Computed values

Rb₂HfH₆ [Ama2] was studied in r2SCAN, where its G equals 18.1 GPa, its E-modulus equals 46.2 GPa, its Poisson's ratio equals 0.28, its density equals 4.61 g/cm^3, its bulk modulus of elasticity equals 33.9 GPa and its Ranganathan–Ostoja-Starzewski anisotropy index equals 1.9.
Ca₃Ni₄Al₂ [C2/m] was studied in r2SCAN, where its G equals 28.9 GPa, its E-modulus equals 76.1 GPa, its Poisson's ratio equals 0.32, its density equals 4.01 g/cm^3, its bulk modulus of elasticity equals 67.7 GPa and its Ranganathan–Ostoja-Starzewski anisotropy index equals 0.45.
SrIn₂ [P6₃/mmc] was studied in r2SCAN, where its G equals 31.6 GPa, its E-modulus equals 74.8 GPa, its Poisson's ratio equals 0.18, its density equals 5.90 g/cm^3, its bulk modulus of elasticity equals 38.5 GPa and its Ranganathan–Ostoja-Starzewski anisotropy index equals 0.27.
Within r2SCAN, Nb₂Fe₃Zn [P6₃/mmc] is found to have a G of 75.4 GPa, an E-modulus of 196 GPa, a Poisson's ratio of 0.30, a density of 8.42 g/cm^3, a bulk modulus of elasticity of 167 GPa and a Ranganathan–Ostoja-Starzewski anisotropy index of 1.0.